Computed values

We ran HSE06 on a S_Si center in Si (charge +1, spin 1/2, about C3v symmetry, nucleus: Si with 4 Si at 2.35 to 2.37 Å, 3.77 Å from the atom with the most spin, mean of 6 alike) and found that its net unpaired spin inside the atomic Voronoi polyhedron is 0.010 electrons, its site-projected net spin of s character (PAW sphere) is 0.001 electrons, its integrated p spin density inside the atomic PAW sphere is 0.001 electrons and its d-orbital spin population in the atom's PAW sphere is 0.001 electrons.
When the splitting of the Si–N linkage of Si(OSiH3)3-NHSiH3 (a molecular model of silicon oxynitride) by the OH⁻ anion in aqueous media (with 3 extra explicit water molecules and 1 M etchant, via an associative route) is calculated with ωB97M-V/C-PCM//B3LYP-D4 (remark: this method missed its lab check; ωB97M-V's Si-N barriers are far below those from measured etch rates), the Gibbs free energy barrier at 25 °C (largest rise from the reactants or any preceding minimum) is 38.8 kJ/mol and the per-bond log10 TST rate (rate in s⁻¹) for 1 M etchant at T = 25 °C is 6.0.